Simulation summary

- AuCoO₂ in P6₃/mmc, hexagonal, [0001] axis strained uniaxially by -2.25%: BLYP theoretical energy band gap 0.23 eV
- ZnBi₂S₄ in P3̄m1, trigonal: HSE06+D3 theoretical energy band gap 0.87 eV